{"compound": "amorphous HfO2 with 6.7 OH per nm²", "system": "C atom (in C9H17N2Zr; bonded to 3 H and N; C-N 1.46 Å; one of 3 alike) of the adsorbed product of the step O-H* + ZrCp(NMe2)3 → O-Zr(C5H5)(NMe2)2* + HNMe2, coverage 0.84 per nm²", "method": "r2SCAN on r2SCAN+rVV10 geometries", "remark": "one small patch, and a learned potential made the glass; the product may have lower forms", "ground-state Bader charge of C [e]": 0.34, "Bader charge on C in the core-hole state, including the charge of the hole [e]": -0.78, "Bader electrons gained by the adsorbate upon core-hole creation (overestimates the charge transfer)": 0.11, "peak-to-peak variation of the initial-state carbon 1s shift among like atoms [eV]": 0.08}
{"compound": "hydroxylated α-Al2O3(0001), with 5.1 terminal OH and 5.1 bridging OH per nm²", "system": "C atom (bonded to 3 H and O) of intact adsorbed MeOH, coverage 0.73 per nm²", "method": "r2SCAN on r2SCAN+rVV10 geometries", "remark": "a bond of the surface opens", "ground-state Bader charge of C [e]": 0.39, "Bader charge on C in the core-hole state, including the charge of the hole [e]": -0.60, "Bader electrons gained by the adsorbate upon core-hole creation (overestimates the charge transfer)": 0.13}
{"compound": "hydroxylated (-111) surface of monoclinic ZrO2 with 4.5 bridging OH groups per nm²", "system": "C atom (bonded to 3 H and C; one of 4 alike) of intact adsorbed SiH2(NEt2)2, adsorbed at a surface density of 0.75 × 10¹⁴ per cm²", "method": "r2SCAN on r2SCAN+rVV10 geometries", "remark": "a bond of the surface opens", "ground-state Bader charge of C [e]": -0.01, "Bader charge on C in the core-hole state, including the charge of the hole [e]": -1.11, "Bader electrons gained by the adsorbate upon core-hole creation (overestimates the charge transfer)": 0.14, "peak-to-peak variation of the initial-state carbon 1s shift among like atoms [eV]": 0.27}